DFT results

r2SCAN + transition-state theory gives interstitial H in non-crystalline In-Ga oxide of metal ratio In:Ga = 2:1 (mean over samples) (remark: a learned potential made the glass; the activation energy is too high, to judge by measurements) a log₁₀(D / cm² s⁻¹) in charge state +1 at 100 °C of -18.5 and a log₁₀(D / cm² s⁻¹) in charge state +1 at 200 °C of -14.9.
PBEsol on r2SCAN geometries predicts that vacancy-mediated migration of In in cubic Ru1 Si1 (space group Pm-3m, #221) (on Si's site, paired with a vacancy of Si) (remark: not checked against measurements) has a binding energy of the solute–vacancy pair (positive values mean binding) of 0.12 eV.
PBEsol on r2SCAN geometries gives iridium interstitial in amorphous Ga₂O₃ (mean over cells' lowest sites) (remark: not checked against measurements; a learned potential made the glass; charge or spin leaves the guest in some cells) a transition level ε(+3/+2) measured from the VBM of 1.20 eV and a transition level ε(+2/+1) measured from the VBM of 1.23 eV.
r2SCAN gives AlAs (F-43m) with Te on 3.12% of the As sites (6.8×10²⁰ cm⁻³) (periodic array of neutral dopants, at the undoped r2SCAN lattice, no spin-orbit coupling) (remark: the same calculation in HSE06 missed its lab check) an optical effective mass of the undoped host in the rigid-band approximation at the same electron concentration of 0.409 m_0 and an unscreened plasma energy Ep for an equal density of conduction electrons in the frozen band structure of the undoped crystal of 1.52 eV.
RPBE//r2SCAN+rVV10 predicts that the reaction Ti(Me2amd)* + 3 F* → Ti vacancy + TiF3(Me2amd)(g) (Me2amd = N,N'-dimethylacetamidinate) at a top Ti atom (originally bonded to 4 O and 2 F) on fluorinated anatase TiO₂(101) (10.3 F nm⁻²) (1.16 nm² cell) (remark: not checked against measurements) has an energy change on desorption of the etch product of 0.68 eV.
LC-ωPBE-D3(BJ)/SMD//B3LYP-D4 predicts that the aqueous oxidation of the Ge-Sn bond of GeF3-SnH3 (a cluster model of GeSn) by HO2⁻ (3 further explicit waters, etchant at 1 mol/L, multistep oxidation) (remark: this method missed its lab check) has a relative Gibbs energy of the pre-reactive complex (25 °C, separated reactants as zero) of 61.1 kJ/mol, a free energy of intermediate 1 (adduct) at 25 °C with respect to the separated reactants of 26.6 kJ/mol, a G(INT2, adduct) − G(separated reactants) at 25 °C of -15.2 kJ/mol, a Gibbs free energy of TS3 (Ge-O bond cleavage) relative to the separated reactants at 25 °C of -14.6 kJ/mol, a Gibbs free energy of the third intermediate (adduct) relative to the separated reactants at 25 °C of -35.1 kJ/mol and a Gibbs energy of the fourth transition state relative to the separated reactants (Sn-O forms, Ge-Sn breaks and Ge-O breaks, 25 °C) of 37.3 kJ/mol.
HSE06 on r2SCAN geometries predicts that one Au interstitial in FSG (SiOF) with 7% F (charge +1, Fermi level at mid-gap, mean over cells' lowest sites) (remark: not checked against measurements; the glass is a bond-switching model) has a formation energy with μ_Au set to the energy of an isolated Au atom of -0.14 eV.
RPBE//rev-vdW-DF2 gives the dissociation of adsorbed CH₃CH₂OH into adsorbed CH₃CHOH and H on F-precovered Rh(111) (9.9 F atoms per nm²) (1.01 nm² cell) (remark: it binds differently on the clean surface) a transition-state energy relative to that on the clean surface, both referenced to the gas phase of -0.17 eV.
HSE06 predicts that an H-decorated N vacancy near the interface of Al₀.₂₅Ga₀.₇₅N grown pseudomorphically on GaN(0001) (1.0 Å into the Al0.25Ga0.75N from interface 1, the Ga face, (0001), of GaN against Al0.25Ga0.75N) (remark: one site in one model; the passivant doesn't stay bonded at the defect; its depth differs with its charge; this method missed its lab check) has a one third of the trace of the 69Ga hyperfine tensor A, atom with the most spin, charge state +3 of 123.6 MHz.
r2SCAN+rVV10//rev-vdW-DF2 gives Si₂H₆* dissociation into SiH₃SiH₂* and H* on the Si-terminated (112) surface of tetragonal WSi₂ with 6.4 preadsorbed Br atoms per nm² (1.24 nm² cell) (remark: the same calculation in rev-vdW-DF2 missed its lab check on clean surfaces' barriers; the surface itself rearranges; the layer has a lower arrangement that the search missed; the saddle has no imaginary mode on a rigid slab; the saddle is mainly another motion than the bond's breaking) an activation energy (Ea) relative to the adsorbed reactant state of 1.00 eV.
PBE0-D3(BJ)//ωB97X-D3(BJ) predicts that the gas-phase ion-pair formation e⁻ + AsMe2(NEtMe) → AsMe(NEtMe)⁺ + CH3⁻ + e⁻ (remark: not checked against measurements) has a 0 K thermochemical limit for the reaction of 8.91 eV.
detailed balance with unit sticking on rev-vdW-DF2 predicts that NH₃ adsorbed on the Al/Ru-terminated RuAl(110) surface (remark: this method missed its lab check on binding energies) has a log10 of the desorption rate constant in s⁻¹ at 200 °C of 4.8, a log10 of the desorption rate constant in s⁻¹ at 300 °C of 6.6 and a log10 of the desorption rate constant in s⁻¹ at 400 °C of 7.8.